| Crystal | Symmetry | Functional | Result |
|---|---|---|---|
| La1 O3 Sc1 | P3m1, no. 156 | GGA-PBEsol | me* 1.02 m₀ |
| ordered Ge0.75Si0.25 | P3m1, no. 156 | PW91 | computed VBM–CBM gap 0.16 eV |